Computed values

At the r2SCAN with HSE06 band edges + a hydrogenic model with r2SCAN's band mass level, Zn on Ga's site in zinc-blende GaP (F-43m) (in the growth that favours it most, with chemical potentials relative to the elements of -0.2 eV for Zn and -0.65 eV for Ga) (remark: not checked against measurements) shows an E_f(q = 0, EF = E_VBM) of 0.90 eV.
According to r2SCAN + T-matrix and Boltzmann transport, a selenium-for-nitrogen substitution (SeN) in 2H-aluminum nitride (1×10²⁰ cm⁻³ of defects in the +1 charge state, neglecting phonon-carrier scattering) (remark: this method missed its lab check on dopants that give free carriers) has a mean inverse phonon lifetime at 2 THz from the defect mass difference alone of 0.79 ns⁻¹, a mean inverse phonon lifetime at 3 THz from the defect mass difference alone of 5.5 ns⁻¹, a mean inverse phonon lifetime at 4 THz from the defect mass difference alone of 29 ns⁻¹, a mean inverse phonon lifetime at 6 THz from the defect mass difference alone of 200 ns⁻¹, a mean inverse phonon lifetime at 8 THz from the defect mass difference alone of 60 ns⁻¹ and a mean inverse phonon lifetime at 12 THz from the defect mass difference alone of 88 ns⁻¹.
According to one-shot HSE06 on r2SCAN+rVV10 orbitals and geometries, a free-standing (011) film of 8 cation layers cut from polar orthorhombic (Pca21) HfO2 (polar axis c, with 3 NH3 taken up on each face per 37 Å² cell) (remark: not checked against measurements) has a ΔE_bulk of the parent phase relative to the m-phase (P21/c) of 71.9 meV per cation.
According to DFT (r2SCAN), an O atom (bonded to 2 In, 1 Ga and 1 Zn; 2.99 Å from the defect) at an O vacancy holding one H (charge +1; as H on metal; the missing O was bonded to 3 In and 1 Ga; nearest metals Ga at 1.8 Å, In at 2.4 Å, In at 2.5 Å, In at 2.5 Å and Ga at 3.6 Å) in a-InGaZnO (In:Ga:Zn = 2:1:2) (remark: not checked against measurements; a learned potential made the glass; without the cell's charged background, about 0.2 eV higher per unit of positive charge; with the core hole its sign may differ) has an O 1s binding energy shift in the initial-state approximation, relative to the O mean in the pristine film of 0.48 eV and an initial-state chemical shift of the O 1s XPS binding energy from the same atom's defect-free value of 0.07 eV.
According to RPBE//rev-vdW-DF2, the surface reaction CH2NH_ads → CHNH_ads + H_ads on CoSi(100), Co/Si termination (remark: not checked against measurements) has a reaction energy at infinite separation of the adsorbed species of 0.48 eV.
According to HSE06 on r2SCAN geometries, an O atom (bonded to 4 In; 3.90 Å from the defect) at an O vacancy holding two H (charge +2; as one H on metal and a hydroxyl; the missing O was bonded to 4 In; nearest metals In at 2.1 Å, In at 2.2 Å, In at 2.3 Å, In at 2.3 Å and In at 3.4 Å) in a-InGaZnO (In:Ga:Zn = 10:1:1) (remark: such values missed their lab check; a learned potential made the glass; the sign means little, as η is near 1) has a nuclear quadrupole coupling constant C_Q of ¹⁷O of 2.86 MHz.
At the r2SCAN+rVV10 level, hydroxyl-terminated anatase TiO2(001) (4.7 μ1-OH nm⁻²) after HF adsorption at 6.2 nm⁻² (lateral cell area of 1.28 nm²) (remark: a rebuilt layer, which a real surface needn't reach) shows a mean Bader charge per added hydrogen atom bonded to 1 O of 0.63 e and a mean bonded H-O interatomic distance, added H attached to 1 O of 0.986 Å.
According to RPBE + transition-state theory with r2SCAN vibrations, the titanium vacancy (VTi) in titanium monosilicide (TiSi) (Pnma) (remark: the same calculation in r2SCAN missed its lab check on diffusion in compounds) has a log10(D_defect,a / cm² s⁻¹) at 300 °C of -29.2.